{"formula": "SrIn2", "sg": "Cmcm", "case": "K substituting for Sr, 1 in 8", "xc": "PBE", "cell length a [angstrom]": 5.098, "b-axis lattice constant [angstrom]": 8.828, "c-axis lattice parameter [angstrom]": 8.169, "average bond length at the dopant site (14 nearest neighbors) [angstrom]": 3.667, "ΔV_atom/V_atom [%]": 0.707}
{"formula": "La3Y", "sg": "P63/mmc", "xc": "PBE", "cell length a [angstrom]": 7.505, "c-axis lattice parameter [angstrom]": 5.998, "density ρ [g/cm³]": 5.739, "average distance from each atom to its closest neighbor [angstrom]": 3.689, "shortest interatomic distance d_min [angstrom]": 3.689}